Computed values

HSE06 on r²SCAN geometries predicts that hexagonal SiC (4H, P6₃mc) with 1.3×10²¹ As atoms/cm³ occupying 2.78% of the C positions (ordered array of neutral impurities on hexagonal (h) sites, 4 nearest-neighbor Si, pure host's r2SCAN lattice, local symmetry 3m, spin-orbit coupling neglected) (remark: not checked against measurements; another form is close in energy, and other methods may prefer it) has a valence-band shift ΔE_v relative to the undoped crystal, aligned at the host cores of 0.114 eV, a retained spectral weight at the valence band maximum (VBM) of 82 %, an As character at the top of the valence band of 11 %, a CBM shift upon doping, with host-core alignment of -0.170 eV, a Bloch spectral weight of the CB edge of 97 % and a CBM weight on As of 2.5 %.
hybrid DFT (HSE06) gives a vacancy–F defect pair (Va_Ge–F_i) in zinc blende SiGe (ordered alloy, total magnetic moment 2 μB for q = -1 and 1 μB for q = -2) (remark: the spin is unsure; such values missed their lab check) an emission FWHM at 0 K for hole capture in charge state -2 of 0.12 eV.
r²SCAN + Landauer transport gives H at the asymmetric 35.4° grain boundary (1 -4 1)/(-11 -4 5) (Σ27) in L12 Al3Sc (lowest arrangement found, 1.88 solute atoms per nm²) (remark: this method missed its lab check on pure metals' clean boundaries) a solute-induced increase in specific grain boundary resistance of -0.014 fΩ m², a specific resistance of 1.75 fΩ m², an average probability that an electron coming from the (1 -4 1) grain is reflected of 50.6 %, an average probability that an electron coming from the (-11 -4 5) grain is reflected of 49.4 % and an area-normalized Landauer conductance of 0.2854 ×10¹⁵ S/m².
r²SCAN+rVV10 gives dicobalt hexacarbonyl tert-butylacetylene adsorbed on bare cubic TaN(100), distorted (coverage 0.65 per nm², intact) (remark: this method missed its lab check; a lower magnetic state wasn't used; partly dissociated, with a bond stretched by over 18%; the thin slab distorts; the surface is metastable, as it has a lower form) an electronic adsorption energy ΔE_ads, exothermic negative of -5.34 eV.
r²SCAN ΔSCF on HSE06 geometries gives a Si atom (bonded to 3 O at 1.61 to 1.65 Å and 1 Si at 2.34 Å; 3.3 Å from the defect's centre; 1.6 Å into the amorphous SiO2 from the interface) at an O vacancy (charge 0; 0.7 Å into the amorphous SiO2 from the interface) in a stack of (100)-oriented orthorhombic Hf0.5Zr0.5O2 on amorphous SiO2 (remark: atoms' shifts narrowly missed their lab check; one small model of the interface; the alloy is an ordered stand-in; atoms move off their sites; the frozen core made Si's shifts 12% too large in test molecules) a Si 2p chemical shift from the average binding energy in the bulk-like region of the amorphous SiO2 in the absence of the defect of -1.74 eV.
scalar-relativistic Hartree-Fock predicts that the beryllium–cadmium neutral-atom pair in isolation (energies in the center-of-mass system, collision at zero impact parameter, lowest state found) (remark: not checked against measurements) has a minimum internuclear distance at a collision energy of 1 eV of 2.146 Å, a minimum internuclear distance at a collision energy of 3 eV of 1.804 Å, a minimum internuclear distance at a collision energy of 10 eV of 1.393 Å, a minimum internuclear distance at a collision energy of 30 eV of 1.071 Å, a minimum internuclear distance at a collision energy of 100 eV of 0.794 Å and a minimum internuclear distance at a collision energy of 300 eV of 0.569 Å.
PBE0-D3(BJ)//ωB97X-D3(BJ) predicts that the gas-phase ion-pair formation e⁻ + GaH2Ph → GaH2⁺ + Ph⁻ + e⁻ (remark: not checked against measurements) has a thermochemical reaction threshold ΔE(0 K) of 9.72 eV.
ωB97X-D3(BJ) predicts that gaseous Si(SiMe3)F2 (name: difluoro(trimethylsilyl)silicon) has a q_Hirshfeld(central Si) of 0.29 e, a Hirshfeld charge on the trimethylsilyl ligand of 0.13 e, a q_Hirshfeld per F atom of -0.21 e, a Hirshfeld spin population on the central Si atom of 0.69, a Hirshfeld spin population on the trimethylsilyl ligand of 0.20 and a Hirshfeld spin population on each F atom of 0.06.
transition-state theory on HSE06-D3(BJ)//r²SCAN+rVV10 predicts that the reaction O-H* + Hf(NMe2)4 → O-Hf(NMe2)3* + HNMe2 (Hf(NMe2)4 = tetrakis(dimethylamido)hafnium) at a full inhibitor layer of butanal (bound by butanal + H* → C4H9O*; 3.0 per nm²) on hydroxylated m-ZrO2(-111) surface (4.5 bridging OH/nm²) (at a gas pressure of 10 Pa, in a 1.33 nm² simulation cell) (remark: not checked against measurements; an unconfirmed saddle; with estimated vibrations) has a log10 of the forward rate constant from the adsorbed state (s⁻¹) at 250 °C of -3.3.
hybrid DFT (HSE06) gives a Cu-on-Zr substitution in ZrHfO4 [P21] (alloy with an ordered atomic arrangement) (remark: less sure for a partly filled d or f shell; the carriers may be the host's own; a charge may not be stable; the host's gap may be too narrow; this method missed its lab check) a (+3/+1) level relative to the valence band maximum of 0.75 eV and a (+3/+1) level's depth below the conduction band minimum of 4.99 eV.
detailed balance with unit sticking on optB88-vdW//rev-vdW-DF2 predicts that MoOBr3 adsorbed on Mo(111) (remark: the same calculation in rev-vdW-DF2 missed its lab check on binding energies; some starts fell apart, so it may be short-lived) has a log10 k_des(200 °C) in s⁻¹ of -40.2, a log10 k_des(300 °C) in s⁻¹ of -30.0 and a log10 k_des(400 °C) in s⁻¹ of -22.8.
scalar-relativistic LDA gives the copper–lanthanum neutral-atom pair in isolation (energy: CM frame, scattering: classical, potential: repulsive part, state: lowest found) (remark: not checked against measurements) a diffusion cross section at 100 eV of 4.21 Å², a diffusion cross section at 300 eV of 2.74 Å², a diffusion cross section at 1000 eV of 1.58 Å² and a diffusion cross section at 3000 eV of 0.843 Å².